Simulation summary

crystal; space group; functional; remark; E_f [eV atom⁻¹]
Mg₆IrPd₂; No. 164; HSE06; -; -0.5
CsRbCaClI₃; No. 44; AM05; doubtful: it includes the strain energy of another functional's geometry; -1.8